Simulation summary

According to DFT-PBEsol, chromium palladium aluminum sulfide (Cr$_{4}$PdAlS$_{8}$) (F-43m, No. 216) (spins up-up-down-down) has a net magnetic moment μ of 0.00 μB per atom.

According to r²SCAN+rVV10, the Mn-Au-Ag compound MnAu$_{6}$Ag$_{2}$ (C2/m, No. 12) has a DOS near E$_{F}$ (about ±0.2 eV) of 0.271 states/eV per atom, a degree of spin polarisation around E$_{F}$ of 3.77 % and a largest on-site spin moment of 4.407 Bohr magnetons.

At the r²SCAN+D3(BJ) level, C$_{32}$H$_{22}$O$_{2}$ (P2$_{1}$/c, No. 14) shows a hole conductivity effective mass (directional harmonic mean) of 0.809 m_0.

At the r²SCAN+D3(BJ)-ATM level, C10H8N2S2 (P21/c) shows a theoretical min. direct gap of 3.225 eV.